Calculated properties

Crystal  System  Method  Remark  Segregation energy from its most stable site in bulk Cu (negative if bound) (most stable site) [eV]
Al at the Σ = 19 (331)[1-10] symmetric tilt boundary in face-centered cubic Cu  0.9 solute atoms per nm²  PBEsol  the same calculation in r2SCAN missed its lab check  -0.14